Q: What does TASK give for nitrogen substituting for oxygen near the interface of amorphous HfO2 on amorphous InGaZn4O7 (1.9 Å deep in the a-InGaZn4O7 layer measured from interface 2, bonded to 1 Ga, 1 In and 2 Zn) (remark: one site in one model; shallow levels aren't counted; a nearby site is lower; a lower state of another sort isn't counted; includes a wider rearrangement of the stack; a more oxidized form may be more stable)?
A: The stable charge state at the VBM of amorphous InGaZn4O7 is 5 e and the q(E_F = E_CBM), a-InGaZn4O7 is -1 e.